At the r2SCAN+SOC level, Sr2Au2Bi (Cmmm) shows a formation energy per atom of -0.88 eV per atom.
At the DFT-PBEsol level, hexagonal URe2 shows a formation energy per atom of 0.08 eV per atom.
According to DFT-HSE06, Zr5Ru4Cu (P4/mmm) (remark: doubtful: it includes the strain energy of another functional's geometry) has a formation energy per atom of -0.72 eV per atom.
According to PET-MAD-S 1.6 (machine-learned potential), BaLa2Se3 (P-3m1) has a formation energy per atom of -2.30 eV per atom.
At the DFT (LDA) level, Ir2B3 (P63/mmc) (remark: doubtful: it includes the strain energy of another functional's geometry) shows a formation energy per atom of -0.13 eV per atom.
At the DFT-r2SCAN level, BaRuPtO6 (P312) shows a formation energy per atom of -1.40 eV per atom.
According to DFT-HSE06, Pd3S2 (R32) (remark: doubtful: it includes the strain energy of another functional's geometry) has a formation energy per atom of -0.30 eV per atom.
At the DFT-r2SCAN level, Mg2AgGaSeS3 (Cm) shows a formation energy per atom of -1.11 eV per atom.
At the r2SCAN+D3(BJ) level, In2Ga2Te5S (Cm) shows a formation energy per atom of -0.41 eV per atom.
At the MACE-MPA-0 (machine-learned potential) level, Ca2ZrSnPN3 (Pm) shows a formation energy per atom of -0.80 eV per atom.
According to DFT-HSE06, delta-strontium metasilicate (remark: doubtful: it includes the strain energy of another functional's geometry) has a formation energy per atom of -3.11 eV per atom. Experimentally, SrSiO3 (C2/c) has a formation enthalpy of -1633.9 kJ/mol (298 K).
According to DFT (LDA), In8PAs7 (R3m) (remark: doubtful: it includes the strain energy of another functional's geometry) has a formation energy per atom of -0.20 eV per atom.
According to r2SCAN+SOC, SrMg2Pt (Cmcm) (remark: doubtful: it includes the strain energy of another functional's geometry) has a formation energy per atom of -0.62 eV per atom.
At the DFT-HSE06 level, FeCo2Pt (P4/mmm) (remark: doubtful: it includes the strain energy of another functional's geometry) shows a formation energy per atom of -0.33 eV per atom.
According to BEEF-vdW, TaNbIrAl3 (P63mc) has a formation energy per atom of -0.61 eV per atom.
At the DFT (LDA) level, Hg2MgBe2Se3Te2 (Cm) (remark: doubtful: it includes the strain energy of another functional's geometry) shows a formation energy per atom of -0.44 eV per atom.
At the PET-OMAD-S (machine-learned potential) level, Sr2RuGa (R3m) shows a formation energy per atom of -0.17 eV per atom.
At the r2SCAN+rVV10 level, Mn6Co5Ni (Immm) shows a formation energy per atom of -0.21 eV per atom.
At the DFT (LDA) level, In3GaAl4Sb8 (Pm) (remark: doubtful: it includes the strain energy of another functional's geometry) shows a formation energy per atom of -0.11 eV per atom.
According to r2SCAN-L, Au4SnSiSb2 (Imma) (remark: doubtful: it includes the strain energy of another functional's geometry) has a formation energy per atom of 0.09 eV per atom.
At the DFT-PBEsol level, Hf6HgBiPb (P-6) shows a formation energy per atom of -0.12 eV per atom.
At the r2SCAN+D3(BJ) level, a sheet of InGa2Te3 (C2/m) (1 layer) shows a formation energy per atom of -0.35 eV per atom.
At the DFT-PBEsol level, Ca6Mg2N (Fm-3m) shows a formation energy per atom of -0.33 eV per atom.
At the r2SCAN+D3(BJ)-ATM level, YScAl2O6 (Pmn21) shows a formation energy per atom of -3.64 eV per atom.